{"compound": "trigonal InGaSe₂", "space_group": "P3̄m1", "system": "under biaxial strain of -1.2% in the (0001) plane", "method": "PET-OMAD-S+D3(BJ) (machine-learned potential)", "frequency of the lowest Γ-point optical mode (negative values denote imaginary frequencies) [cm^-1]": 21.49}
{"compound": "W4TaSi7", "space_group": "Amm2", "system": "at 4 GPa", "method": "DFT (PBEsol)", "atomic volume [A^3/atom]": 13.8}
{"compound": "Ir2Co5Ni", "space_group": "C2/m", "system": "-0.8% uniaxial strain along [100]", "method": "MACE-MPA-0 (machine-learned potential)", "strain energy [meV atom⁻¹]": 0.847, "uniaxial stress σ (positive in tension) [GPa]": -2.808}
{"compound": "orthorhombic HfSnO₄", "space_group": "Cmmm", "system": "under biaxial strain of -2.25% in the (001) plane", "method": "HSE06@PBE", "theoretical band-gap energy [eV]": 4.37}
{"compound": "tetragonal Hf₂NbTiO₈", "space_group": "P4̄2m", "method": "DFT (PBE)", "atomic volume [A^3/atom]": 10.8}
{"compound": "orthorhombic Sc₂PbTiO₆", "space_group": "Pmn2₁", "method": "MACE-MPA-0 (machine-learned potential)", "modulus of rigidity (Hill average) [GPa]": 59.14, "Young's modulus (Voigt–Reuss–Hill average) [GPa]": 153.7}
{"compound": "rhombohedral Al₂PAs", "space_group": "R3m", "system": "under biaxial strain of +0.5% in the (0001) plane", "method": "PET-OMat-S (machine-learned potential)", "strain energy [meV atom⁻¹]": 0.591, "mean biaxial stress (tension positive) [GPa]": 0.829}
{"compound": "ZnSnN2", "space_group": "P-6m2", "method": "DFT (PBE)", "D_calc [g cm⁻³]": 6.640, "mean nearest-neighbour distance [Å]": 2.120, "cell length a [Å]": 3.672, "unit cell dimension c [Å]": 4.543, "mean Sn-site bond distance (CN = 5) [Å]": 2.181}
{"compound": "tetragonal KGaF₄ (potassium tetrafluorogallate)", "space_group": "I4/mcm", "system": "using the KAuF₄ cell parameters", "method": "WC", "theoretical band-gap energy [eV]": 4.44}
{"compound": "trigonal InY₂AlN₄", "space_group": "P3m1", "system": "under biaxial strain of +0.5% in the (0001) plane", "method": "HSE06@PBE", "theoretical direct band gap [eV]": 2.067}
{"compound": "tetragonal Cs₂LiSbBr₆", "space_group": "P4/mmm", "method": "PET-OMat-S (machine-learned potential)", "c44 [GPa]": 3.67}
{"compound": "tetragonal HfNbC₂", "space_group": "P4/mmm", "system": "under biaxial strain of +1.5% in the (001) plane", "method": "DFT (PBE)", "atomic volume [A^3/atom]": 12.0}
{"compound": "hexagonal AlP (aluminum phosphide)", "space_group": "P6₃/mmc", "method": "rSCAN", "atomic volume [A^3/atom]": 19.6}
{"compound": "tetragonal V₅Bi₄Sb₅", "space_group": "P4/n", "method": "DFT (PBE)", "largest local magnetic moment (spin contribution) [μB]": 0.000}
{"compound": "trigonal W₄MoCAs₄", "space_group": "P3m1", "method": "DFT (PBE)", "atomic volume [A^3/atom]": 15.1}
{"compound": "orthorhombic RuCo", "space_group": "Cmmm", "method": "DFT (PBE)", "DOS within ~0.2 eV of EF [states/eV per atom]": 1.603, "average electron speed at the Fermi level [10⁵ m/s]": 3.316, "spin polarisation in the vicinity of the Fermi level [%]": -18.40, "largest local magnetic moment (spin contribution) [μB]": 1.756, "relative energy E_rel vs. the CuPt-type polymorph [meV atom⁻¹]": 172.1}
{"compound": "trigonal LiMo₃S₆", "space_group": "P3̄m1", "method": "DFT (PBEsol)", "DOS within ~0.2 eV of EF [states/eV per atom]": 0.554}
{"compound": "tetragonal LaPd₂Ge₂", "space_group": "I4/mmm", "system": "under an applied pressure of 6 GPa", "method": "DFT (r2SCAN)", "remark": "without LO-TO splitting", "top zone-centre optical mode [cm^-1]": 246}
{"compound": "hexagonal TiAl (titanium aluminide)", "space_group": "P6̄m2", "system": "under biaxial strain of +3% in the (0001) plane", "method": "PET-OMat-S (machine-learned potential)", "frequency of the lowest Γ-point optical mode (negative values denote imaginary frequencies) [cm^-1]": 173.8}
{"compound": "monoclinic ZrWSn₂S₈", "space_group": "C2/m", "method": "MACE-MPA-0 (machine-learned potential)", "frequency of the lowest Γ-point optical mode (negative values denote imaginary frequencies) [cm^-1]": 22.74}
{"compound": "hexagonal CoCd", "space_group": "P6̄m2", "method": "SCAN", "total magnetic moment per atom [μB/atom]": 0.92}
{"compound": "trigonal FeCoNi", "space_group": "P3m1", "system": "under uniaxial strain of +2% in the [0001] direction", "method": "DFT-LDA", "DOS within ~0.2 eV of EF [states/eV per atom]": 1.402, "average electron speed at the Fermi level [10⁵ m/s]": 2.395, "spin polarisation in the vicinity of the Fermi level [%]": -38.71, "largest local magnetic moment (spin contribution) [μB]": 2.078}
{"compound": "orthorhombic Sr₂ZrTiO₆", "space_group": "Pmm2", "method": "DFT (PBEsol)", "formation energy from the elements [eV per atom]": -3.27}
{"compound": "tetragonal Ni₉Pt₂Co", "space_group": "P4/mmm", "method": "DFT (PBE)", "atomic volume [A^3/atom]": 11.8}